First-principles data

r²SCAN gives the Ir<sub>i</sub> defect in monoclinic hafnium dioxide in P2<sub>1</sub>/c (net spin 0 μB at charge +1 and 1 μB at charge 0) (remark: one charge is never the lowest (negative U)) a total mass-weighted distortion ΔQ (+1/0) of 6.53 amu^½ Å and a maximum ionic displacement between the +1 and 0 charge states of 0.45 Å.
HSE06 gives Hg on Si's site in beta-Si3N4 in P63/m (net spin 1 μB at charge -1 and 0 μB at charge -2) a total mass-weighted distortion ΔQ (-1/-2) of 0.94 amu^½ Å and a maximum ionic displacement between the -1 and -2 charge states of 0.08 Å.